First-principles data

| Crystal | Symmetry | System | Method | Remark | Result |
|---|---|---|---|---|---|
| the gas-phase dissociative ionization e⁻ + GaMe3(OH2) → GaMe2(OH2)⁺ + CH3 + 2 e⁻ | - | - | CCSD(T)//ωB97X-D3(BJ) | not checked against measurements | thermochemical onset at 0 K 8.43 eV |
| Mo at the (11-23)[1-100] symmetric tilt grain boundary in hcp Ru | - | Ru-site substitution, solute areal density 3.63 nm⁻² | LAK + Landauer transport | the same calculation in r2SCAN missed its lab check on pure metals' clean boundaries; may not be converged | change in specific resistance relative to the clean grain boundary 0.013 fΩ m²; area-normalized resistance 0.670 fΩ m²; mean electron reflectance 53.9 %; Landauer conductance divided by cross-sectional area 0.8049 ×10¹⁵ S/m² |
| NTa | P-6m2, no. 187 | WC-type, [0001] tension under a constant hydrostatic tensile stress of 2 GPa, other stress components relaxed, stress and strain relative to the hydrostatic state | DFT-r2SCAN | past the first instability in r2SCAN | relative change in volume ΔV/V_0 under 32.5% tensile strain 28.1 %; relative change in volume ΔV/V_0 under 35% tensile strain 30.6 %; relative change in volume ΔV/V_0 under 37.5% tensile strain 32.6 % |
| O⁻ formation from gas-phase ZrO by electron attachment with loss of atomic Zr | - | - | r²SCAN-D4//ωB97X-D3(BJ) | not checked against measurements; a ground state's spin is unsure; an atom's spin-orbit lowering may be too small | thermochemical onset at 0 K 6.46 eV |
| atomic F adsorbed on 4H-SiC(0001), with one OH on each top Si atom | - | 1.02 adsorbates per nm² | RPBE-D3//r²SCAN+rVV10 | not checked against measurements; a self-trapped state could be lower; the gap nearly closes, so it's sensitive to the cell and method; an idealized termination | adsorption energy (negative if bound) -1.79 eV; adsorption energy with respect to 1/2 F2(g) -0.81 eV |
| the gas-phase dissociative electron attachment e⁻ + AlBr2I → AlBrI + Br⁻ | - | - | CCSD(T)//ωB97X-D3(BJ) | not checked against measurements | thermochemical onset at 0 K 0.90 eV |
| OH- and NH-terminated β-Si3N4(0001) (6.0 OH/nm², 6.0 NH/nm²) | - | aniline adsorbed, supercell area of 1.50 nm² | optB88-vdW//r²SCAN+rVV10 | not checked against measurements; the slab has a lower form | energy of molecular adsorption, with negative values meaning bound -0.86 eV |
| wurtzite AlN | P63mc | Li on Al's site | DFT-r2SCAN | - | distance between Li and its nearest neighbor N in the +4 charge state 1.88 angstrom; Li displacement from the ideal lattice site, charge state +4 1.39 angstrom; distance between Li and its nearest neighbor N in the -1 charge state 1.95 angstrom; Li displacement from the ideal lattice site, charge state -1 0.17 angstrom |
| Al(CH3)2Cl2 + RhCl2 → Al(CH3)Cl2 + Rh(CH3)Cl2 reaction with all species adsorbed on Al/Rh-terminated RhAl(110) | - | - | harmonic transition-state theory on rev-vdW-DF2 | this method missed its lab check on barriers; a lower path, on which other bonds change too, may exist | log10 of the forward rate constant in s⁻¹ at 200 °C, per site at unit coverages 0.6; log10 of the forward rate constant in s⁻¹ at 300 °C, per site at unit coverages 2.7; log10 of the forward rate constant in s⁻¹ at 400 °C, per site at unit coverages 4.1; log10 of the site-normalized backward rate constant in s⁻¹ at unit coverages, 300 °C 0.7 |
| a-Ga-Zn-O (cation ratio Ga:Zn = 5:1) | - | Ga atom (neighbours O at 1.82, 1.84, 1.84 and 1.90 Å; H at 2.16 Å; nearest metal Ga at 2.93 Å; 2.16 Å from the defect) at interstitial H (charge 0; as H on metal; nearest metals Zn at 1.9 Å, Ga at 2.2 Å, Ga at 2.8 Å, Ga at 2.9 Å and Ga at 3.0 Å) | HSE06 on r²SCAN geometries | a learned potential made the glass; this method's Ga and In couplings were 30 to 70% too small in two measured radicals; the isotropic part lacks core polarization; this form is never the stable one in HSE06 | isotropic ⁶⁹Ga hyperfine interaction A_iso -96.0 MHz; smallest-magnitude principal value of the ⁶⁹Ga hyperfine tensor -84.0 MHz; principal value of A(⁶⁹Ga) with the second-largest magnitude -102 MHz; ⁶⁹Ga HFC tensor principal value of greatest magnitude -103 MHz |
| clean MgO(100) | - | N atom (bonded to 2 C and Si) of intact adsorbed SiH3(NiPr2), adsorbate coverage of 0.71 per nm² | HSE06 ΔSCF on r²SCAN+rVV10 geometries | not checked against measurements | shift in N 1s binding energy from that of N bonded to 2 C and Si in SiH3(NiPr2) vapor -1.33 eV |
| Si(CH3)3-OSiH3 + H2O reaction (aqueous, H2SO4-assisted, Si-O cleavage, low-k OSG cluster model) | - | associative mechanism, 3 additional explicit waters, preformed etchant complex at 1 mol/L | ωB97M-V/C-PCM//B3LYP-D4 | this method missed its lab check | maximum Gibbs energy rise from the reactants or any minimum to a later transition state at 25 °C 86.2 kJ/mol; log10(k_Eyring/s⁻¹) per bond at 25 °C with 1 mol/L pre-associated etchant -2.3 |